compound, symmetry, system, theory, remark, "electronic density of states at the Fermi energy, N(EF) [states/(eV atom)]"
cubic OsSi (osmium silicide), "Pm-3m, no. 221", "freestanding (100) thin film (t = 0.73 nm), atomic layers: 5, termination: Si on both faces", r²SCAN, "a lower magnetic state may have been missed; magnetic here, unlike the bulk, perhaps spuriously; functionals differ widely on its moments; another spin state competes", 0.367